First-principles data

formula	system	theory	remark	result
Ru(cymene)(tmm) adsorbed on Ru(0001) precovered with 1.9 tmm per nm²	1.59 nm² cell, cymene: p-cymene, tmm: trimethylenemethane	r2SCAN+rVV10//rev-vdW-DF2	the same calculation in rev-vdW-DF2 missed its lab check on clean surfaces	E_ads (negative if bound) -1.19 eV
Al(N(CH3)2)3 adsorbed on Al-terminated RuAl(100) precovered with 3.1 N(CH3)2 per nm²	1.61 nm² surface supercell	RPBE//rev-vdW-DF2	the same calculation in rev-vdW-DF2 missed its lab check on clean surfaces; the layer rearranges into a higher form than its reference, and a lower one may exist; the search may have missed a lower arrangement of the layer	E_ads (negative if bound) 0.83 eV; change in adsorption energy relative to the clean surface (positive = weaker binding) 1.98 eV
MeOH adsorbed on Pt(111), with a quarter layer of O in fcc hollows (2×2)	coverage 0.94 per nm², intact	r2SCAN+rVV10	not checked against measurements	adsorption energy E_ads (negative = exothermic) -0.78 eV
HCl on Si-terminated tetragonal WSi₂(112) with 7.2 preadsorbed O atoms per nm²	1.24 nm² surface supercell	optB88-vdW//rev-vdW-DF2	the same calculation in rev-vdW-DF2 missed its lab check on clean surfaces; the surface itself rearranges; the layer rearranges into a lower form than its reference; the layer has a lower arrangement that the search missed; the search may have missed a lower arrangement of the layer; may include a further rebuilding of the surface	E_ads (negative if bound) -0.24 eV; change in adsorption energy relative to the clean surface (positive = weaker binding) 0.06 eV